Simulation summary

r2SCAN+rVV10//rev-vdW-DF2 run on surface reaction SiHBr3_ads → SiHBr2_ads + Br_ads on single-crystal Mo(321) (remark: the same calculation in rev-vdW-DF2 missed its lab check; it probably has a faster way to split; no saddle, as the path falls straight to the products; a reactant or product has no intact minimum; further bonds break past the saddle) finished: E_max of the proposed path vs. gas-phase reactant = -3.15 eV
optB88-vdW//rev-vdW-DF2 run on reaction AlH3(N(CH3)3)* → AlH3* + N(CH3)3* on Ru(0001) precovered with 13.8 Al per nm², lateral cell area: 1.02 nm² (remark: the same calculation in rev-vdW-DF2 missed its lab check on clean surfaces' barriers; the surface itself rearranges; no saddle, as the path falls straight to the products) finished: E_max of the proposed path vs. gas-phase reactant = -0.76 eV
rev-vdW-DF2 run on surface reaction Zn(C2H5)Cl_ads → Zn(C2H5)_ads + Cl_ads on single-crystal W(110) (remark: this method missed its lab check; no saddle, as the path falls straight to the products; a reactant or product has no intact minimum) finished: E_max of the proposed path vs. gas-phase reactant = -1.56 eV
optB88-vdW//rev-vdW-DF2 run on bond scission in adsorbed SiI4 yielding SiI3* + I* on the Si/Ti-terminated (131) plane of the C54 polymorph of TiSi2 (Miller indices for a < b < c) (remark: the same calculation in rev-vdW-DF2 missed its lab check; it probably has a faster way to split; no saddle, as the path falls straight to the products; a reactant or product has no intact minimum) finished: E_max of the proposed path vs. gas-phase reactant = -3.02 eV
rev-vdW-DF2 run on elementary step Rh(CH2CHCH2)3* → Rh(CH2CHCH2)2* + CH2CHCH2* over Rh(111) in the presence of 5.7 preadsorbed NH species per nm², lateral cell area: 1.57 nm² (remark: this method missed its lab check on clean surfaces' barriers; any barrier to entering the layer is left out; no saddle, and the path may rise further) finished: E_max of the proposed path vs. gas-phase reactant = 0.10 eV
r2SCAN+rVV10//rev-vdW-DF2 run on TaI5* → TaI4* + I* on the N-terminated ε-TaN(10-11) surface (remark: the same calculation in rev-vdW-DF2 missed its lab check; it probably has a faster way to split; no saddle, as the path falls straight to the products; a reactant or product has no intact minimum; further bonds break past the saddle) finished: E_max of the proposed path vs. gas-phase reactant = -5.64 eV
optB88-vdW//rev-vdW-DF2 run on reaction Al(CH3CH(CH2)CH3)3* → Al(CH3CH(CH2)CH3)2* + CH3CH(CH2)CH3* on Al-terminated θ-CuAl2(001) precovered with 2.7 CH3CH(CH2)CH3 per nm², lateral cell area: 1.83 nm² (remark: the same calculation in rev-vdW-DF2 missed its lab check on clean surfaces' barriers; the layer rearranges into a higher form than its reference, and a lower one may exist; the search may have missed a lower arrangement of the layer; no saddle, as the path falls straight to the products) finished: E_max of the proposed path vs. gas-phase reactant = -1.35 eV